Computed values

1. Pb2AlSbO6 (P4/mmm): MACE-MPA-0 (machine-learned potential) mean atomic volume 12.7 A^3/atom
2. Ba2LaNbO6 (C2/m), -3% biaxial strain in the (001) plane, other dimensions held: DFT-PBEsol calculated minimum direct band gap 3.215 eV
3. tetragonal Ni$_2$NH (P$\bar{4}$m2, tetragonal): DFT (LDA) (remark: doubtful) density of states N(E) averaged over approximately E$_F$ ± 0.2 eV 0.220 states/eV per atom
4. RuPdGeSi (P21): WC calculated E$_{gap}$ 0.00 eV
5. L12 AuPd$_3$ (Pm$\bar{3}$m, cubic): EAM (force field) B$_0$ 182 GPa
6. bcc rubidium: DFT-PBEsol density of states N(E) averaged over approximately E$_F$ ± 0.2 eV 0.886 states/eV per atom, mean Fermi speed 7.349 10⁵ m/s, Voigt–Reuss–Hill shear modulus 0.94 GPa, aggregate Young's modulus Y (VRH) 2.56 GPa, C11 3.35 GPa, C12 2.82 GPa; vs experimental value: shear modulus 0.91 GPa (bcc, 298 K), Young's modulus 2.35 GPa (bcc, 300 K, annealed), C11 2.96 GPa (single crystal, 298 K), C12 2.45 GPa (single crystal, 298 K)
7. tetragonal ordered CoSi$_{0.5}$Ge$_{0.5}$ (P4/mmm, tetragonal), +2% uniaxial strain parallel to [110]: PET-OMat-S (machine-learned potential) mean atomic volume 11.7 A^3/atom
8. tetragonal Ge$_5$As$_3$ (P4/mmm, tetragonal), ordered P4/mmm structure with 58% unlike-atom pairs: PET-OMAD-S (machine-learned potential) Voigt–Reuss–Hill shear modulus 30.02 GPa, aggregate Young's modulus Y (VRH) 79.84 GPa, relative energy E$_{rel}$ (reference: Pm$\bar{3}$m ordering) 12.20 meV/atom
9. ZrTiSi2 (Pmc21), +1% uniaxial strain along [100]: CHGNet 0.3.0 (machine-learned potential) strain energy per atom 0.377 meV/atom, σ$_{uniaxial}$ (tensile > 0) 0.679 GPa
10. trigonal LaAl$_2$Ge$_2$ (P$\bar{3}$m1, trigonal), -1.5% equibiaxial strain in (0001): DFT-PBE lowest q = 0 optical phonon frequency ν$_{opt}$ (minus sign if imaginary) 95.65 cm-1
11. Sn3C2Ge (P3m1): DFT (LDA) (remark: doubtful: the k-mesh, or the interpolation on it, may be too coarse) density of states N(E) averaged over approximately E$_F$ ± 0.2 eV 0.242 states/eV per atom
12. Ge9Sn2Si (Cm), -0.75% uniaxial strain along [001]: SevenNet-l3i5 (machine-learned potential) strain energy per atom 0.270 meV/atom, σ$_{uniaxial}$ (tensile > 0) -0.463 GPa
13. cubic cesium lead tribromide: PBE+D3(BJ) (remark: without LO-TO splitting) highest phonon wavenumber at q = 0 (without LO–TO splitting) 93 cm-1
14. YGa5N6 (P3m1): DFT-HSE06 calculated E$_{gap}$ 2.96 eV
15. rhombohedral ordered Cd$_{0.2}$Zn$_{0.8}$S (R3m, rhombohedral), -1% uniaxial strain parallel to [0001]: DFT (LDA) harmonic mean of the directional hole effective masses 0.522 m0
16. rhombohedral Al$_2$PCl (R$\bar{3}$m, rhombohedral): PET-OMAD-S (machine-learned potential) lowest q = 0 optical phonon frequency ν$_{opt}$ (minus sign if imaginary) 83.99 cm-1